Simulation summary

rVV10 predicts that β-diarsenic tritelluride [No. 166] (uniaxial strain ε = -1.5% along [0001]) has an E_strain of 0.694 meV per atom and a uniaxial stress (+ tensile, − compressive) of -0.526 GPa. GGA-PBEsol gives InPdSb [No. 156] a bulk modulus B of 73 GPa.